Relaxed structures from a DFT study of these cases:
- C on O's site with added H near the interface of amorphous Al2O3 on amorphous InGaZnO4
- C on O's site near the interface of amorphous Al2O3 on amorphous InGaZnO4

They can include metastable forms and reference structures, such as a clean host or a free molecule. Learned potentials proposed many of the starting structures, and made any amorphous part.

A periodic cell (Al52CGa20HIn20O157Zn20, charge +4, net moment 1 μB), relaxed in r2SCAN:
271
Lattice="11 0 0 0 11 0 0 0 25.6374" pbc="T T T"
Ga 8.289 3.726 0.298
O 7.543 9.473 0.254
O 0.248 9.912 0.265
In 2.58 3.943 0.51
O 5.654 7.186 0.639
Zn 6.933 0.251 0.692
Zn 3.54 0.517 0.681
In 9.383 9.073 1.044
Ga 5.697 5.308 1.05
O 8.959 5.305 1.071
In 10.926 6.135 1.138
In 3.556 7.493 1.121
O 5.857 3.248 1.171
O 1.378 7.709 1.169
O 3.846 5.357 1.408
O 9.096 2.641 1.603
Zn 10.992 2.91 1.641
O 3.124 2.176 1.686
O 3.281 9.879 1.728
O 0.435 0.98 1.764
Zn 1.413 9.624 1.85
O 0.915 4.499 2.2
O 5.792 0.284 2.406
Ga 5.708 2.126 2.541
O 9.6 7.531 2.545
O 8.744 10.613 2.454
O 6.394 5.614 2.854
Zn 8.421 5.806 2.895
Ga 10.316 0.338 3.038
O 4.286 7.736 3.136
Ga 2.825 2.024 3.464
Zn 8.808 2.918 3.467
O 0.315 9.734 3.493
In 4.236 9.916 3.572
O 7.097 2.166 3.788
O 1.019 6.751 3.811
O 4.563 2.739 3.902
Zn 4.921 4.759 3.857
Ga 1.306 4.906 3.976
Ga 10.657 7.982 3.991
In 7.337 10.944 4.087
O 9.349 4.573 4.241
Zn 2.848 7.16 4.302
In 6.033 7.373 4.305
O 1.627 3.036 4.364
O 2.914 0.465 4.475
O 10.053 1.472 4.468
O 3.182 5.229 4.594
O 5.96 9.455 4.615
O 7.913 6.956 5.046
Zn 1.481 10.12 4.994
O 2.931 8.879 5.185
Ga 5.822 2.522 5.397
O 6.161 4.347 5.484
O 8.652 10.037 5.506
Zn 0.097 2.929 5.596
O 10.647 8.174 5.814
O 6.705 1.016 5.924
O 0.817 4.864 5.936
In 8.272 5.033 5.924
O 5.079 6.898 6.169
In 2.779 4.023 6.325
In 9.74 0.513 6.411
Zn 2.865 0.889 6.58
O 4.248 2.375 6.577
In 8.636 8.241 6.633
Zn 0.271 6.521 6.685
O 0.769 10.738 6.698
O 9.783 2.573 7.04
In 3.857 8.317 6.969
O 1.604 2.414 7.103
Zn 5.695 5.395 7.257
O 9.387 6.306 7.376
O 4.191 10.454 7.398
In 6.391 10.794 7.498
O 1.743 7.641 7.603
O 7.421 4.386 7.77
Ga 0.788 9.249 7.782
O 7.018 8.848 7.918
O 3.991 4.546 7.999
O 8.435 0.391 8.108
In 8.078 2.513 8.465
Ga 4.441 2.567 8.466
O 6.08 1.695 8.64
O 10.122 9.048 8.605
In 0.28 2.94 8.659
Zn 8.564 5.475 8.979
O 4.12 8.305 9.106
O 5.891 6.067 9.311
O 1.932 9.732 9.289
Ga 3.851 10.264 9.274
O 3.342 1.206 9.384
O 9.494 3.795 9.581
Zn 2.233 7.627 9.575
O 10.832 1.197 9.726
In 6.236 8.086 9.697
Ga 4.382 5.168 9.767
O 1.738 3.741 9.946
In 9.29 10.869 9.933
Zn 1.461 0.356 10.117
Ga 10.057 7.906 10.088
O 4.541 3.383 10.234
O 8.401 7.06 10.16
O 5.527 10.255 10.238
O 0.549 6.898 10.367
Zn 6.124 1.221 10.562
O 8.051 1.499 10.583
O 3.23 6.233 10.823
Ga 2.968 2.584 10.904
O 9.845 9.37 11.286
In 1.19 5.174 11.409
In 9.284 2.873 11.559
O 2.036 1.2 11.718
Zn 7.935 6.384 11.929
Ga 4.08 7.506 11.938
O 3.348 9.257 11.926
O 5.915 7.762 11.961
O 5.102 1.328 12.183
O 5.58 4.866 12.245
O 10.898 3.847 12.308
O 8.199 4.582 12.333
Zn 4.916 10.415 12.287
O 2.83 3.741 12.481
O 10.01 1.219 12.86
Ga 0.842 1.185 13.098
Ga 9.822 8.963 13.091
H 2.332 3.195 13.153
C 5.207 4.226 13.174
O 8.312 7.822 13.199
O 0.559 8.175 13.373
Ga 2.184 9.162 13.368
Ga 5.771 2.241 13.599
O 3.397 7.116 13.56
O 1.14 5.502 13.669
Ga 6.605 8.33 13.718
Zn 3.38 5.16 13.759
O 7.58 2.447 13.909
O 6.112 10.106 13.897
Al 8.071 4.159 14.014
O 1.404 10.713 14.012
Al 0.209 4.027 14.09
O 1.226 2.578 14.218
Al 0.697 6.909 14.641
O 9.528 9.952 14.575
In 9.177 1.082 14.81
O 9.593 3.912 14.808
O 7.389 5.531 14.926
O 3.082 9.185 15.036
O 5.221 1.509 15.241
O 5.728 7.589 15.23
Al 3.649 7.52 15.449
O 10.162 7.138 15.462
Al 6.057 10.93 15.514
O 4.081 5.718 15.575
O 3.071 3.457 15.831
O 1.953 6.805 15.825
Al 1.96 10.392 15.762
Al 5.816 5.729 15.875
Al 8.583 6.462 16.047
Al 9.861 8.914 15.991
O 7.691 0.294 16.117
Al 1.421 2.506 16.069
O 0.696 4.268 16.067
O 2.281 1.004 16.3
O 10.562 1.895 16.276
Al 2.402 5.073 16.268
O 8.216 8.241 16.318
Al 4.562 2.74 16.429
O 0.466 9.58 16.405
O 5.811 4.043 16.625
Al 9.861 3.558 16.668
O 5.482 9.764 16.71
Al 6.545 8.279 16.917
O 8.894 5.08 17.115
O 8.117 2.711 17.164
O 6.701 6.417 17.308
O 3.958 7.682 17.347
Al 7.311 4.199 17.59
O 2.71 10.125 17.634
Al 7.861 1.067 17.735
O 4.293 1.93 17.936
Al 4.211 9.334 17.887
O 2.512 5.209 17.992
O 1.511 2.576 18.055
Al 0.955 9.539 18.142
Al 2.615 1.044 18.172
Al 2.759 6.889 18.441
O 10.285 3.466 18.493
O 6.46 0.493 18.637
O 1.373 7.915 18.622
O 10.194 9.058 18.625
O 9.33 0.748 18.675
Al 10.876 1.768 18.73
Al 1.136 4.283 18.745
O 6.744 8.52 18.682
O 0.888 0.201 18.832
O 0.071 5.706 18.88
Al 7.191 6.786 19.122
O 7.459 4.681 19.28
Al 9.42 5.011 19.257
O 8.919 6.797 19.315
Al 10.678 7.398 19.316
Al 5.111 1.483 19.497
O 4.55 9.328 19.651
Al 9.463 10.277 19.678
Al 6.373 9.951 19.83
O 3.341 0.844 19.882
O 3.468 6.732 20.035
O 5.951 6.363 20.313
O 1.855 4.234 20.416
O 0.444 1.91 20.471
O 5.984 2.78 20.455
O 7.982 10.19 20.532
Al 0.972 0.184 20.748
Al 6.143 4.6 20.788
Al 4.859 7.734 20.806
O 2.04 9.739 20.846
O 5.567 0.332 20.898
O 9.767 4.68 20.968
O 0.095 7.434 21.037
Al 3.743 10.425 20.989
Al 2.947 5.458 21.134
O 10.43 10.384 21.102
Al 1.286 2.973 21.541
O 6.226 8.752 21.456
O 4.384 4.548 21.653
Al 6.598 1.645 21.831
Al 1.65 8.163 21.799
Al 0.059 5.756 21.868
O 3.616 8.308 22.03
O 1.832 6.287 22.218
Al 7.595 9.61 22.164
O 8.258 2.333 22.262
O 7.178 4.85 22.292
Al 8.857 4.179 22.416
O 0.999 0.476 22.549
O 2.69 2.445 22.534
O 0.433 3.976 22.673
O 3.865 10.938 22.782
Al 4.143 3.352 22.937
Al 10.6 10.241 22.895
O 6.996 0.1 23.033
O 9.063 9.07 23.012
O 5.601 2.369 23.145
O 9.768 5.914 23.123
Al 2.467 0.843 23.336
O 0.769 8.865 23.296
O 5.018 6.47 23.55
Al 6.565 5.768 23.691
Al 4.132 7.937 23.661
Al 9.267 7.449 23.776
Al 5.35 10.85 23.763
Al 8.69 1.698 23.878
O 10 0.528 24.209
O 9.312 3.517 24.224
O 7.566 7.166 24.206
O 5.354 9.142 24.262
Al 0.092 3.931 24.362
O 4.06 3.483 24.706
O 2.832 8.068 24.819
O 2.137 0.506 24.993
Al 5.715 2.652 25.026
Al 1.04 8.399 25.028
O 6.678 4.611 25.079
O 7.495 1.949 25.197
O 1.006 5.146 25.231
O 10.265 7.656 25.242
Al 6.538 8.223 25.204
O 5.195 0.813 25.27
O 0.61 2.579 25.371
Al 0.434 0.745 25.517

A periodic cell (Al52CGa20HIn20O157Zn20, charge +2, net moment 1 μB), relaxed in r2SCAN:
271
Lattice="11 0 0 0 11 0 0 0 25.6374" pbc="T T T"
O 7.571 9.477 0.211
O 0.269 9.907 0.225
Ga 8.291 3.734 0.314
In 2.573 3.932 0.531
Zn 6.993 0.255 0.713
Zn 3.569 0.52 0.701
O 5.683 7.185 0.655
In 9.402 9.068 1.04
Ga 5.694 5.301 1.077
O 8.972 5.306 1.078
In 3.568 7.497 1.109
O 1.385 7.709 1.144
O 5.868 3.228 1.173
In 10.947 6.126 1.175
O 3.842 5.37 1.352
O 9.079 2.643 1.615
Zn 10.981 2.884 1.647
O 0.412 0.958 1.742
O 3.108 2.167 1.689
O 3.308 9.851 1.697
Zn 1.432 9.629 1.829
O 0.941 4.452 2.19
O 5.827 0.27 2.386
O 8.747 10.616 2.413
O 9.617 7.518 2.524
Ga 5.769 2.107 2.553
O 6.398 5.563 2.866
Zn 8.428 5.797 2.925
Ga 10.322 0.307 3.05
O 4.291 7.696 3.122
Ga 2.86 2.01 3.478
Zn 8.857 2.89 3.51
O 0.33 9.705 3.461
In 4.224 9.871 3.575
O 1.033 6.694 3.734
O 7.14 2.118 3.824
O 4.61 2.702 3.892
Zn 4.989 4.709 3.957
Ga 1.313 4.853 3.991
Ga 10.683 7.941 3.973
In 7.345 10.885 4.103
O 9.39 4.567 4.237
Zn 2.858 7.101 4.286
In 6.025 7.328 4.343
O 2.906 0.419 4.435
O 1.635 2.993 4.375
O 10.081 1.467 4.461
O 3.209 5.176 4.59
O 5.963 9.402 4.574
O 7.935 6.914 5.021
Zn 1.466 10.048 5.011
O 2.932 8.824 5.157
Ga 5.889 2.454 5.41
O 8.744 9.98 5.404
O 6.22 4.285 5.55
Zn 0.185 2.89 5.695
O 10.697 8.124 5.78
O 0.878 4.858 5.947
O 6.706 0.916 5.97
In 8.34 5.024 5.95
O 5.03 6.804 6.179
In 9.735 0.476 6.387
In 2.835 4.04 6.378
Zn 2.866 0.851 6.529
O 4.274 2.351 6.492
In 8.69 8.217 6.613
Zn 0.347 6.519 6.746
O 0.76 10.717 6.682
In 3.85 8.294 6.972
O 9.898 2.495 7.115
O 1.693 2.402 7.151
Zn 5.773 5.394 7.349
O 4.133 10.478 7.326
O 9.469 6.294 7.38
O 1.764 7.652 7.644
In 6.415 10.766 7.642
O 7.532 4.417 7.822
O 7.039 8.755 7.814
Ga 0.811 9.27 7.837
O 8.486 0.375 8.112
O 4.083 4.362 8.164
Ga 4.526 2.509 8.342
In 8.189 2.531 8.505
O 10.129 9.014 8.617
O 6.18 1.869 8.698
In 0.418 2.738 8.797
Zn 8.736 5.45 9.012
O 4.131 8.341 9.087
Ga 3.855 10.291 9.204
O 5.834 6.107 9.279
O 1.962 9.786 9.254
O 3.489 1.338 9.396
O 9.659 3.748 9.629
Zn 2.279 7.695 9.688
In 6.239 8.13 9.669
O 5.701 10.357 9.754
Ga 4.403 5.178 9.891
In 9.425 10.859 9.909
O 0.118 1.019 9.967
O 1.802 3.804 10.021
Ga 10.001 7.857 10.114
O 8.361 6.974 10.211
O 0.534 6.902 10.363
Zn 6.25 1.151 10.571
O 8.186 1.487 10.557
Zn 1.656 10.982 10.701
Ga 3.013 2.596 10.783
O 4.558 3.594 10.818
O 3.189 6.256 10.869
O 9.794 9.333 11.283
In 1.186 5.234 11.481
In 9.378 2.84 11.607
O 3.045 9.753 11.734
O 2.227 1.412 11.871
Zn 7.619 6.213 11.926
O 5.677 8.442 11.951
O 5.383 1.069 12.228
Ga 4.348 7.085 12.157
O 5.684 5.858 12.325
Zn 4.873 10.265 12.329
O 0.139 3.582 12.377
O 8.268 4.461 12.367
Zn 5.036 4.138 12.793
O 10.077 1.193 12.906
Ga 0.877 1.328 13.064
Ga 9.755 8.895 13.068
O 8.258 7.721 13.162
O 3.015 3.958 13.305
Ga 2.264 9.243 13.324
O 0.541 8.364 13.381
O 0.716 5.691 13.507
O 3.254 7.546 13.486
Ga 5.897 2.17 13.631
Ga 6.633 8.4 13.703
H 3.367 2.055 13.999
O 7.732 2.309 14.043
Al 8.03 4.072 14.043
O 6.269 10.143 14.043
O 1.412 10.846 14.014
Al 0.218 4.136 14.124
C 2.859 3.004 14.182
O 1.429 2.643 14.329
Al 0.688 7.053 14.55
O 9.432 9.879 14.566
In 9.182 0.957 14.796
O 9.601 4 14.863
O 7.409 5.486 14.97
O 3.098 9.331 15.114
O 5.759 7.615 15.223
Al 3.633 7.587 15.331
O 5.328 1.426 15.354
O 4.09 5.79 15.416
O 10.197 7.203 15.474
O 3.192 3.386 15.576
Al 6.172 10.892 15.623
O 1.946 6.877 15.718
Al 1.905 10.477 15.72
Al 5.778 5.757 15.784
O 0.857 4.311 15.954
Al 2.507 5.177 16.028
Al 8.651 6.444 15.953
Al 9.824 8.927 16.013
O 10.5 1.962 16.248
Al 1.247 2.515 16.227
O 7.803 0.254 16.267
O 2.209 1.073 16.352
Al 4.682 2.691 16.411
O 8.212 8.17 16.374
O 0.41 9.687 16.418
O 5.746 4.085 16.633
Al 9.656 3.532 16.691
O 5.524 9.751 16.791
Al 6.522 8.22 16.931
O 8.01 2.806 17.221
O 8.884 5.144 17.155
O 3.932 7.715 17.296
O 6.603 6.356 17.359
Al 7.219 4.375 17.593
O 2.695 10.2 17.695
Al 7.855 1.144 17.797
O 2.541 5.218 17.814
O 4.247 2.005 17.947
Al 4.175 9.35 17.851
O 1.485 2.631 18.083
Al 0.947 9.597 18.138
Al 2.604 1.066 18.195
Al 2.741 6.898 18.339
O 10.258 3.497 18.462
O 6.435 0.553 18.649
O 1.36 7.946 18.562
O 10.191 9.11 18.647
Al 1.184 4.366 18.667
O 6.746 8.503 18.707
O 9.316 0.844 18.758
Al 10.854 1.836 18.84
O 0.86 0.26 18.869
O 0.091 5.741 18.858
Al 7.192 6.792 19.149
Al 9.428 5.045 19.235
O 7.452 4.733 19.313
O 8.93 6.823 19.341
Al 10.681 7.437 19.296
Al 5.094 1.532 19.502
O 4.537 9.36 19.631
Al 9.462 10.325 19.696
Al 6.36 9.968 19.807
O 3.322 0.904 19.904
O 3.454 6.745 19.95
O 5.939 6.388 20.345
O 1.891 4.267 20.352
O 0.448 1.95 20.536
O 5.979 2.809 20.465
O 7.967 10.216 20.522
Al 0.977 0.207 20.781
Al 6.142 4.627 20.801
Al 4.841 7.769 20.75
O 2.054 9.763 20.845
O 5.545 0.359 20.89
O 9.787 4.684 20.947
O 0.11 7.461 21.012
Al 3.756 10.472 20.977
Al 2.963 5.499 21.09
O 10.424 10.423 21.123
O 6.202 8.784 21.442
Al 1.332 3.043 21.527
O 4.375 4.574 21.649
Al 6.591 1.658 21.838
Al 0.061 5.786 21.849
Al 1.66 8.178 21.788
O 3.614 8.268 22.012
O 1.837 6.3 22.182
Al 7.581 9.623 22.151
O 8.26 2.343 22.251
O 7.184 4.863 22.298
Al 8.863 4.203 22.402
O 2.706 2.462 22.523
O 1.02 0.46 22.577
O 0.473 4.026 22.666
O 3.871 10.938 22.782
Al 4.149 3.385 22.949
Al 10.599 10.244 22.91
O 6.976 0.106 23.015
O 9.053 9.077 22.996
O 5.61 2.407 23.144
O 9.76 5.939 23.085
Al 2.486 0.863 23.347
O 0.762 8.853 23.28
O 5.013 6.437 23.585
Al 4.138 7.911 23.647
Al 6.569 5.761 23.712
Al 9.264 7.46 23.772
Al 5.352 10.83 23.773
Al 8.712 1.73 23.873
O 9.999 0.536 24.198
O 9.326 3.539 24.199
O 7.566 7.165 24.2
O 5.359 9.12 24.251
Al 0.107 3.943 24.356
O 4.055 3.47 24.715
O 2.834 8.061 24.792
O 2.163 0.533 25.003
Al 5.72 2.644 25.032
Al 1.042 8.382 25.017
O 6.687 4.605 25.091
O 7.512 1.956 25.183
O 1.006 5.155 25.234
O 10.267 7.65 25.228
Al 6.549 8.221 25.21
O 5.212 0.809 25.261
O 0.599 2.578 25.354
Al 0.449 0.743 25.513

A periodic cell (Al52CGa20HIn20O157Zn20, charge +2, net moment 1 μB), relaxed in r2SCAN:
271
Lattice="11 0 0 0 11 0 0 0 25.6374" pbc="T T T"
O 7.579 9.488 0.223
O 0.284 9.922 0.247
Ga 8.288 3.765 0.334
In 2.574 3.959 0.512
Zn 6.985 0.27 0.707
Zn 3.564 0.543 0.698
O 5.687 7.191 0.661
Ga 5.694 5.307 1.087
O 8.955 5.345 1.112
In 3.56 7.508 1.108
In 9.412 9.091 1.07
O 5.879 3.233 1.188
In 10.937 6.152 1.193
O 1.381 7.723 1.154
O 3.841 5.38 1.351
O 3.099 2.215 1.646
O 9.079 2.669 1.618
O 3.343 9.811 1.594
Zn 10.985 2.906 1.661
O 0.413 0.981 1.757
Zn 1.463 9.646 1.864
O 0.923 4.49 2.214
O 5.837 0.305 2.364
O 8.78 10.626 2.45
Ga 5.788 2.133 2.594
O 9.658 7.56 2.57
O 6.377 5.559 2.877
Zn 8.438 5.84 2.974
Ga 10.357 0.309 3.09
O 4.238 7.699 3.13
Ga 2.83 2.035 3.435
Zn 8.832 2.882 3.512
O 0.406 9.752 3.534
In 4.265 9.883 3.489
O 1.047 6.741 3.801
O 7.131 2.113 3.887
O 4.577 2.703 3.908
Zn 4.941 4.711 3.951
Ga 1.328 4.891 4.005
Ga 10.733 8.018 4.022
O 2.916 0.372 4.145
In 7.343 10.919 4.13
O 9.356 4.55 4.265
In 5.991 7.317 4.302
O 1.647 3.02 4.392
Zn 2.856 7.162 4.385
O 10.092 1.478 4.49
O 6.008 9.378 4.464
O 3.189 5.211 4.632
O 7.901 6.887 4.987
Zn 1.617 10.264 5.065
O 2.97 8.896 5.226
O 8.753 10.04 5.428
Ga 5.718 2.429 5.493
Zn 0.102 2.935 5.639
O 6.113 4.263 5.552
O 10.647 8.154 5.846
O 0.826 4.87 5.949
In 8.252 4.982 5.946
O 6.474 0.844 5.965
O 5.017 6.863 6.16
In 2.785 4.029 6.399
In 9.74 0.512 6.453
In 8.596 8.24 6.561
O 4.159 2.36 6.661
Zn 0.227 6.496 6.736
O 0.804 10.751 6.779
In 3.861 8.331 7.026
O 9.749 2.58 7.064
O 1.514 2.494 7.195
Zn 2.718 0.906 7.276
Zn 5.659 5.394 7.297
O 9.336 6.309 7.382
O 1.725 7.606 7.636
O 4.019 10.414 7.678
In 6.229 10.814 7.726
O 7.414 4.358 7.78
O 6.952 8.815 7.769
Ga 0.761 9.204 7.812
O 8.367 0.399 8.107
O 4.005 4.524 8.189
In 8.08 2.521 8.512
Ga 4.455 2.702 8.553
O 10.072 9.052 8.616
In 0.228 3.023 8.739
O 6.053 1.831 8.754
Zn 8.486 5.499 8.989
O 5.966 6.072 9.215
O 4.137 8.12 9.159
O 3.199 1.481 9.331
O 1.858 9.681 9.369
O 9.473 3.845 9.637
Zn 2.18 7.481 9.591
In 6.336 8.092 9.634
Ga 3.797 9.921 9.632
O 10.845 1.229 9.785
O 5.674 10.265 9.943
In 9.296 10.866 9.909
Ga 4.547 5.26 10.026
Zn 1.498 0.377 10.11
O 1.657 3.862 10.083
Ga 9.949 7.897 10.1
O 8.295 7.046 10.218
O 0.421 6.87 10.346
Zn 6.154 1.19 10.616
O 8.091 1.502 10.596
O 4.536 3.473 10.597
Ga 2.869 2.691 10.87
O 3.122 6.239 10.864
O 9.732 9.352 11.293
In 1.126 5.292 11.518
In 9.329 2.851 11.581
O 2.099 1.272 11.71
O 3.433 9.48 11.662
O 5.499 5.759 11.927
Zn 7.54 6.22 11.895
Ga 4.306 7.221 12.052
O 5.885 8.302 12.054
O 5.362 1.061 12.307
O 0.015 3.674 12.388
O 8.174 4.471 12.352
Zn 5.186 10.187 12.35
Zn 5.033 4.146 12.805
O 10.077 1.162 12.875
Ga 0.872 1.178 13.017
O 3.032 3.705 13.062
Ga 9.82 8.846 13.058
O 8.368 7.607 13.227
Ga 2.392 9.213 13.228
O 0.623 8.323 13.309
O 3.277 7.49 13.488
Ga 5.931 2.188 13.648
O 0.908 5.637 13.584
Ga 6.773 8.338 13.793
O 1.536 10.762 13.948
H 3.337 1.883 13.96
O 7.77 2.321 14.045
Al 8.04 4.085 14.034
C 2.857 2.858 14.081
Al 0.228 4.116 14.123
O 6.431 10.107 14.066
O 1.424 2.569 14.245
Al 0.783 7.061 14.539
O 9.502 9.835 14.562
In 9.178 0.906 14.757
O 9.605 4.094 14.876
O 7.394 5.479 14.963
O 3.212 9.318 15.071
O 5.787 7.585 15.243
O 5.372 1.398 15.341
Al 3.693 7.568 15.32
O 3.248 3.356 15.396
O 4.119 5.753 15.364
O 10.279 7.181 15.456
Al 6.221 10.868 15.632
O 2.004 6.882 15.747
Al 1.993 10.424 15.689
Al 5.789 5.736 15.818
O 0.91 4.252 15.917
Al 8.73 6.391 15.878
Al 2.53 5.152 15.976
Al 9.877 8.889 16.025
O 10.479 1.964 16.175
Al 1.224 2.463 16.181
O 7.847 0.235 16.271
O 2.223 1.05 16.299
O 8.249 8.106 16.334
Al 4.688 2.671 16.363
O 0.481 9.654 16.376
O 5.747 4.062 16.634
Al 9.636 3.516 16.685
O 5.574 9.72 16.785
Al 6.569 8.181 16.942
O 8.885 5.138 17.148
O 8.006 2.8 17.222
O 3.976 7.689 17.282
O 6.588 6.325 17.393
Al 7.219 4.375 17.607
O 2.737 10.184 17.648
Al 7.876 1.136 17.796
O 2.573 5.179 17.77
Al 4.214 9.325 17.837
O 4.251 1.994 17.904
O 1.488 2.599 18.039
Al 0.985 9.581 18.105
Al 2.623 1.05 18.162
Al 2.764 6.868 18.302
O 10.269 3.474 18.441
O 1.39 7.931 18.538
O 6.447 0.545 18.628
Al 1.212 4.341 18.638
O 10.21 9.093 18.584
O 9.344 0.825 18.741
O 6.797 8.491 18.704
O 0.891 0.239 18.841
Al 10.875 1.819 18.837
O 0.117 5.72 18.824
Al 9.451 5.032 19.227
Al 7.221 6.775 19.163
O 7.479 4.724 19.323
O 8.962 6.81 19.335
Al 10.713 7.419 19.27
Al 5.108 1.527 19.477
O 4.561 9.344 19.613
Al 9.481 10.295 19.671
Al 6.38 9.956 19.801
O 3.344 0.892 19.868
O 3.47 6.724 19.921
O 1.905 4.247 20.328
O 5.957 6.381 20.348
O 5.991 2.801 20.448
O 0.474 1.934 20.519
O 7.989 10.213 20.51
Al 4.852 7.755 20.744
Al 1.001 0.188 20.764
Al 6.151 4.618 20.808
O 2.084 9.753 20.83
O 5.557 0.353 20.868
O 9.809 4.679 20.941
O 0.136 7.457 20.986
Al 3.781 10.473 20.96
Al 2.972 5.487 21.069
O 10.452 10.393 21.092
O 6.216 8.782 21.423
Al 1.339 3.038 21.522
O 4.385 4.567 21.634
Al 6.6 1.654 21.837
Al 0.072 5.789 21.845
Al 1.676 8.173 21.786
O 3.627 8.245 22.004
Al 7.589 9.625 22.143
O 1.848 6.285 22.163
O 8.272 2.343 22.252
O 7.196 4.864 22.3
Al 8.875 4.205 22.399
O 2.716 2.459 22.512
O 1.03 0.453 22.554
O 0.48 4.019 22.665
O 3.879 10.935 22.766
Al 4.158 3.387 22.944
Al 10.609 10.246 22.897
O 6.968 0.1 23
O 9.062 9.084 22.985
O 5.622 2.415 23.134
O 9.77 5.956 23.074
Al 2.491 0.86 23.336
O 0.767 8.852 23.275
O 5.022 6.425 23.577
Al 4.143 7.896 23.647
Al 6.582 5.764 23.717
Al 9.271 7.472 23.777
Al 5.351 10.823 23.771
Al 8.729 1.749 23.884
O 10.012 0.544 24.187
O 9.325 3.56 24.201
O 7.572 7.174 24.201
O 5.362 9.113 24.247
Al 0.107 3.95 24.359
O 4.069 3.487 24.705
O 2.824 8.033 24.775
O 2.159 0.549 24.99
Al 5.726 2.649 25.036
Al 1.044 8.395 25.028
O 6.695 4.612 25.099
O 5.208 0.818 25.244
O 7.517 1.962 25.183
O 0.992 5.168 25.241
O 10.265 7.671 25.237
Al 6.557 8.229 25.222
O 0.587 2.588 25.362
Al 0.454 0.754 25.527
